Simulation summary

* C12H8FeN10 [C2/m]: r2SCAN+rVV10 elastic constant (C46) -0.4 GPa
* Ca8RhIn2 [C2/m]: DFT-r2SCAN interband ε2 (3 eV) 6.0, interband ε2 (5 eV) 3.6
* AuK₅O₂Se [P4/mmm, No. 123]: r2SCAN+rVV10 energy of formation -1.23 eV per atom
* Eu2CdP2 [Cmc21]: r2SCAN+rVV10 states at the Fermi level per eV per atom of its element (Eu 5d) 0.046, states at the Fermi level per eV per atom of its element (Eu 4f) 0.22, states at the Fermi level per eV per atom of its element (Cd 4d) 0.001, states at the Fermi level per eV per atom of its element (P 3p) 0.021